DFT results

chalcopyrite AgGaS$_{2}$ (I$\bar{4}$2d, #122), (110) facet, 12.0 Å thick film / r2SCAN meta-GGA / average nearest-neighbour interatomic distance: 2.314 angstrom / slab thickness between the outermost nuclei: 11.23 angstrom / min. internuclear distance: 2.162 angstrom